[r²SCAN] non-crystalline Ga-Zn oxide of metal composition Ga:Zn = 1:1, O atom (bonded to 3 Ga; 2.85 Å from the defect) at an O vacancy (charge 0; the missing O was bonded to 1 Ga and 2 Zn; nearest metals Ga at 1.4 Å, Zn at 1.6 Å, Zn at 2.2 Å, Ga at 3.1 Å and Ga at 3.5 Å) (remark: such values missed their lab check; a learned potential made the glass): ¹⁷O quadrupole coupling constant (C_Q) = -2.80 MHz, EFG asymmetry parameter η = 0.80